Simulation summary

Compound & Space group & Method & Result \\
\hline
SrMgF4 & Cmc21 & diffusion Monte Carlo on cohesion (with LDA's fixed nodes) & cohesive energy by diffusion Monte Carlo 5.16 eV per atom \\
Os₃W & P6₃/mmc & r²SCAN & net magnetic moment 0.00 μB per atom \\